crystal	system	functional	remark	E(TS) − E(adsorbed reactants) [eV]	energy of the activated complex with the isolated reactants taken as zero [eV]	E(TS) − E(adsorbed products) [eV]	overall barrier E_b (biggest climb from any state to a downstream state, up to and including desorption) [eV]
hydroxylated α-cristobalite SiO2(101) (single silanols, 4.9 OH/nm²)	reaction O-H* + Sn(OMe)4 → O-Sn(OMe)3* + MeOH (first ligand exchange), 1.63 nm² cell	HSE06-D3(BJ)//r²SCAN+rVV10 with a ωB97M-V cluster correction	r2SCAN+rVV10 missed its lab check on barriers	0.50	-1.21	0.63	0.78